First-principles data

According to DFT (PBEsol), monoclinic CuIrS2 [P2_1/m] has a lowest zone-center optical phonon frequency (negative if imaginary) of 75.87 cm-1.

At the MACE-MPA-0 (machine-learned potential) level, monoclinic Zr2VN2 [C2/m] shows a lowest zone-center optical phonon frequency (negative if imaginary) of 121.6 cm-1.

According to DFT (PBEsol), orthorhombic Sr2IrAuIn4 [Amm2] has a lowest zone-center optical phonon frequency (negative if imaginary) of 63.00 cm-1.

At the DFT (PBEsol) level, tetragonal Sc2Au3Ag [P4mm] shows a lowest zone-center optical phonon frequency (negative if imaginary) of 70.24 cm-1.

At the PET-OMat-S (machine-learned potential) level, Co5InAl4 [P4/mmm] shows a lowest zone-center optical phonon frequency (negative if imaginary) of 84.41 cm-1.

According to MEAM (force field), rhombohedral FeCo2Ni2 [R3m] has a lowest zone-center optical phonon frequency (negative if imaginary) of 85.12 cm-1.

According to DFT (PBEsol), tetragonal V2FeNiSn2 [I-42d] has a lowest zone-center optical phonon frequency (negative if imaginary) of 78.53 cm-1.

At the rVV10 level, trigonal YInSe3 [P3m1] shows a lowest zone-center optical phonon frequency (negative if imaginary) of 28.29 cm-1.

According to MACE-MPA-0 (machine-learned potential), rhombohedral Mg4Ag3Sn [R-3m] has a lowest zone-center optical phonon frequency (negative if imaginary) of 51.96 cm-1.

At the PET-MAD-S 1.6 (machine-learned potential) level, orthorhombic NbW2Mo3 [Cmmm] shows a lowest zone-center optical phonon frequency (negative if imaginary) of 133.2 cm-1.

At the DFT (PBEsol) level, MgCu5 [C2/m] shows a lowest zone-center optical phonon frequency (negative if imaginary) of 123.0 cm-1.

At the DFT (PBEsol) level, tetragonal Y2NiIn [P4/mmm] shows a lowest zone-center optical phonon frequency (negative if imaginary) of 93.67 cm-1.

According to DFT (PBEsol), hexagonal La3RhAg2In3 [P-62m] has a lowest zone-center optical phonon frequency (negative if imaginary) of 50.80 cm-1.

At the SevenNet-l3i5 (machine-learned potential) level, ScPdNiGa [F-43m] shows a lowest zone-center optical phonon frequency (negative if imaginary) of 81.74 cm-1.

According to DFT (PBEsol), hexagonal YPt2Ge [P6_3/mmc] has a lowest zone-center optical phonon frequency (negative if imaginary) of 64.83 cm-1.

At the DFT (PBEsol) level, monoclinic Au3Ag2In [P2/m] shows a lowest zone-center optical phonon frequency (negative if imaginary) of 50.65 cm-1.